First-principles data

- NH4At (110) (No. 215), 6.2 Å thick film: SG4 (remark: doubtful: it includes the strain energy of another functional's geometry) surface formation energy 0.1 J m-2
- TiV (P4/nmm), (001) surface, 12.9 Å film: MEAM (force field) surface formation energy 2.9 J m-2
- MgNiO3 (0001) (No. 148), 4.5 Å thick film: HSE surface formation energy 1.0 J m-2
- La2CrGa6 (Fm-3m), (110) surface, 9.4 Å film: GGA-PBEsol (remark: not the ground state) surface formation energy 1.4 J m-2
- MgLaRhSi2 (I-4m2), (100) surface, 4.1 Å film: HSE (remark: doubtful: it includes the strain energy of another functional's geometry) surface formation energy 1.3 J m-2
- CaPt3P (100) (No. 107), 8.0 Å thick film: PET-OMat-S (machine-learned potential) surface formation energy 1.1 J m-2
- TiNb (110) (No. 123), 14.5 Å thick film: HSE (remark: doubtful: it includes the strain energy of another functional's geometry) surface formation energy 2.2 J m-2
- Sn5Se5S (100) (No. 12), 6.1 Å thick film: DFT-LDA (remark: doubtful: it includes the strain energy of another functional's geometry) surface formation energy 0.8 J m-2
- Ba2GaAsP (100) (No. 59), 4.3 Å thick film: WC (remark: doubtful: it includes the strain energy of another functional's geometry) surface formation energy 0.6 J m-2
- Ag2Al (010) (No. 8), 8.7 Å thick film: r²SCAN surface formation energy 1.0 J m-2
- NaMg2AlS4 (100) (No. 121), 12.0 Å thick film: WC (remark: doubtful: it includes the strain energy of another functional's geometry) surface formation energy 0.8 J m-2
- Ta2NbWRu2 (100) (No. 65), 4.4 Å thick film: HSE (remark: doubtful: it includes the strain energy of another functional's geometry) surface formation energy 2.7 J m-2
- ScOsGe (10-10) (No. 189), 18.0 Å thick film: SevenNet-l3i5 (machine-learned potential) surface formation energy 1.5 J m-2
- MgZnIn (P-6m2), (11-20) surface, 13.9 Å film: DFT-LDA (remark: doubtful: it includes the strain energy of another functional's geometry) surface formation energy 0.8 J m-2
- LaPdZn2Si (100) (No. 44), 8.5 Å thick film: r2SCAN+SOC surface formation energy 1.2 J m-2
- Mg2Au4AgAl (11-20) (No. 166), 9.1 Å thick film: HSEsol (remark: doubtful: it includes the strain energy of another functional's geometry) surface formation energy 1.0 J m-2
- LaPtGa3 (100) (No. 107), 8.7 Å thick film: r2SCAN+SOC (remark: doubtful: it includes the strain energy of another functional's geometry) surface formation energy 1.2 J m-2
- Hf2NiC (001) (No. 63), 8.4 Å thick film: GGA-PBEsol surface formation energy 2.7 J m-2
- MgAg4Al2 (0001) (No. 166), 20.8 Å thick film: r2SCAN+rVV10 (remark: doubtful: it includes the strain energy of another functional's geometry) surface formation energy 1.0 J m-2
- Ti2Pd3 (Cmcm), (110) surface, 13.3 Å film: HSE (remark: doubtful: it includes the strain energy of another functional's geometry) surface formation energy 1.8 J m-2
- nickel trialuminide (001) (No. 62), 7.2 Å thick film: SevenNet-0 (machine-learned potential) surface formation energy 0.7 J m-2
- YNbSi (100) (No. 139), 7.9 Å thick film: DFT-LDA (remark: doubtful: it includes the strain energy of another functional's geometry) surface formation energy 2.0 J m-2
- TaCo3 (0001) (No. 194), 6.2 Å thick film: r²SCAN surface formation energy 2.5 J m-2
- SrCuIn3 (100) (No. 107), 4.5 Å thick film: optPBE-vdW (remark: doubtful: it includes the strain energy of another functional's geometry) surface formation energy 0.7 J m-2